First-principles data

Calculations on monoclinic K2ScSbTe2S2 (P2/m, no. 10) with optB86b-vdW (remark: doubtful: the cell and its end members may not have kept one structure) yield an excess enthalpy over a mechanical mixture of P2/m K2ScSbTe4 and P2/m K2ScSbS4 of 93.34 meV atom⁻¹.
With HISS, we obtain for rhombohedral LuScSe2 (R3m, no. 160) an electronic density of states near the Fermi level (within about 0.2 eV) of 0.211 states/eV per atom and a mean Fermi velocity ⟨vF⟩ of 3.322 10⁵ m/s.
With GGA-PBEsol, we obtain for rhombohedral InAl4P5 (R3m, no. 160) (external pressure of 3 GPa) a theoretical band-gap energy of 0.89 eV.
With MACE-MPA-0 (machine-learned potential), we obtain for CdZnSn2As4 (I-4) (at 1.5 GPa) a mean atomic volume of 27.1 Å^3/atom.